We ran r²SCAN+rVV10 on the reaction Ti-O + NH3 → Ti-NH2 + H-O of one molecule with one Ti-O bond in TiO2 with an amorphous structure (single reaction site picked for a low TS: breaking bond 1.78 Å, first shell of attacked Ti 5 O, first shell of leaving O 2 Ti, angle at leaving atom 131°) (remark: a learned potential made the glass) and found that its ZPE correction to the energy of the unreacted molecule next to the bond (relative to the free gas and bare glass) is 0.15 eV.
When the reaction C=C + H2O → C(OH)-CH of one molecule with one C=C bond in hydrogenated amorphous carbon (a-C:H, 36 at.% H, C96H54 cell) (at one 1.34 Å bond picked as typical, with the attacked C bonded to 1 H and 2 C, and the double bond's other C to 3 C at angles of 117° and 126° to the bond) is calculated with r²SCAN+rVV10 (remark: the glass is a bond-switching model), the ZPE correction to the energy of the unreacted molecule next to the bond (relative to the free gas and bare glass) is 0.09 eV, the ΔE_ZPE at the TS (vs. free gas + empty glass) is -0.01 eV and the zero-point energy correction to the reaction energy (relative to the free gas and the empty glass) is 0.19 eV.
When the reaction Si-O + NH3 → Si-NH2 + H-O of one molecule with one Si-O bond in porous organosilicate glass (SiCOH) with two methyl groups to three Si (modelled as Si27C18O45H54) (at one 1.63 Å bond picked as typical, with the attacked Si bonded to 4 O, and the leaving O to 2 Si at an angle of 137° to the bond) is calculated with r²SCAN+rVV10 (remark: the glass is a bond-switching model), the ZPE correction to the energy of the unreacted molecule next to the bond (relative to the free gas and bare glass) is 0.11 eV and the zero-point energy correction to the reaction energy (relative to the free gas and the empty glass) is 0.08 eV.
When the reaction Si-N + HF → Si-F + H-N of one molecule with one Si-N bond in silicon-rich hydrogenated amorphous silicon nitride (SiN:H) with 13% H (modelled as Si52N56H16) (at one 1.71 Å bond picked as typical, with the attacked Si bonded to 1 H and 3 N, and the leaving N to 3 Si at angles of 115° and 118° to the bond) is calculated with r²SCAN+rVV10 (remark: the glass is a bond-switching model), the ZPE correction to the energy of the unreacted molecule next to the bond (relative to the free gas and bare glass) is 0.07 eV.